{"compound": "4-layer MoS₂ with AbA BcB AbA BcB stacking", "system": "sites lettered from the bottom, anions in capitals, doped by two symmetric gates, carriers at 300 K, atoms held fixed", "method": "r2SCAN+rVV10", "remark": "not checked against measurements", "fraction of holes in layer 1 from the bottom at p = 3×10¹³ cm⁻²": 0.17, "fraction of holes in layer 2 from the bottom at p = 3×10¹³ cm⁻²": 0.34, "fraction of holes in layer 3 from the bottom at p = 3×10¹³ cm⁻²": 0.31, "fraction of holes in layer 4 from the bottom at p = 3×10¹³ cm⁻²": 0.18, "fraction of holes in layer 1 from the bottom at p = 1×10¹³ cm⁻²": 0.12, "fraction of holes in layer 2 from the bottom at p = 1×10¹³ cm⁻²": 0.40}